DFT results

formula & case & functional & length of the new Si-Si bond in the product [Å] & length of the new H-Si bond in the product [Å] \\
\hline
clean Si(001)-(2×1) under −1.5% biaxial strain & reaction SiH3CH3(g) → SiH2CH3* + H* (dissociative adsorption) at the two atoms of one dimer (bare Si and bare Si), cell cross-section 2.29 nm² parallel to the surface & r2SCAN+rVV10 & 2.34 & 1.49 \\